Simulation summary

## Sn2H3Br in Cmcm, no. 63
r²SCAN+rVV10 results
density: 4.898 g/cm³
mean distance to the nearest neighbour: 2.205 Å
lattice constant a: 4.056 Å
lattice constant b: 13.01 Å
lattice constant c: 8.234 Å
mean distance from the H site to its first shell of neighbours: 2.360 Å

## ScSb2O4Cl in P4/mmm, no. 123
r2SCAN results
density: 5.487 g/cm³
mean distance to the nearest neighbour: 2.288 Å
lattice constant a: 3.681 Å
lattice constant c: 8.664 Å
mean distance from the Sc site to its 8 nearest neighbours: 2.250 Å